Computed values

* La3Au2In (P4/mmm): r²SCAN (remark: metallic, and in good metals electrons carry most of the heat) Pugh's ratio B/G 3.20, v_l 3.15 km/s, shear wave velocity 1.48 km/s, average acoustic velocity 1.66 km/s, θ_D 163 K, theoretical minimum κ_L 0.37 W/(m·K)
* hexagonal Hf6FeSe2 (P-62m): r²SCAN (remark: metallic, and in good metals electrons carry most of the heat) Pugh's ratio B/G 1.81, v_l 4.32 km/s, shear wave velocity 2.44 km/s, average acoustic velocity 2.71 km/s, θ_D 304 K, theoretical minimum κ_L 0.73 W/(m·K)
* trigonal C6H18Cl2N18NiO4 (P3): r²SCAN+rVV10 Pugh's ratio B/G 3.23, v_l 4.12 km/s, shear wave velocity 1.93 km/s, average acoustic velocity 2.17 km/s, θ_D 311 K, theoretical minimum κ_L 1.0 W/(m·K)
* orthorhombic CsCu2NbTe4 (Pna21): r²SCAN+rVV10 Pugh's ratio B/G 1.68, v_l 2.56 km/s, shear wave velocity 1.47 km/s, average acoustic velocity 1.64 km/s, θ_D 154 K, theoretical minimum κ_L 0.31 W/(m·K)
* orthorhombic CrIr (Pmma): r²SCAN (remark: metallic, and in good metals electrons carry most of the heat) Pugh's ratio B/G 1.65, v_l 5.29 km/s, shear wave velocity 3.06 km/s, average acoustic velocity 3.40 km/s, θ_D 425 K, theoretical minimum κ_L 1.1 W/(m·K)
* rhombohedral V2Fe3Ru3 (R3m): r²SCAN (remark: metallic, and in good metals electrons carry most of the heat) Pugh's ratio B/G 2.01, v_l 6.44 km/s, shear wave velocity 3.52 km/s, average acoustic velocity 3.93 km/s, θ_D 498 K, theoretical minimum κ_L 1.4 W/(m·K)
* orthorhombic Ta2Ni3Ir3 (Pmmm): r²SCAN (remark: metallic, and in good metals electrons carry most of the heat) Pugh's ratio B/G 2.01, v_l 5.31 km/s, shear wave velocity 2.90 km/s, average acoustic velocity 3.24 km/s, θ_D 404 K, theoretical minimum κ_L 1.1 W/(m·K)
* tetragonal LaMgRhSn2 (P4/nmm): r²SCAN (remark: metallic, and in good metals electrons carry most of the heat) Pugh's ratio B/G 2.30, v_l 4.20 km/s, shear wave velocity 2.21 km/s, average acoustic velocity 2.47 km/s, θ_D 254 K, theoretical minimum κ_L 0.57 W/(m·K)